compound, symmetry, functional, remark, result
TiPt3S6Te2, P3m1, r²SCAN+D3(BJ), -, "near-Fermi-level density of states (DOS, window half-width ≈ 0.4 eV) 0.631 states/eV per atom; spin polarization around the Fermi energy 8.85 %; largest single-site spin moment (m_max) 0.223 Bohr magnetons"
Nb4CP2N, P-3m1, DFT-HSE06, -, "near-Fermi-level density of states (DOS, window half-width ≈ 0.2 eV) 0.366 states/eV per atom"
BaSrNi2Si2, Imma, DFT-r2SCAN, -, mean bond length at the Sr site for 13-fold coordination 3.529 Å
Li2InGaTe4, I-4, MACE-MPA-0 (machine-learned potential), without LO-TO splitting, highest phonon wavenumber at q = 0 (without LO–TO splitting) 340 cm-1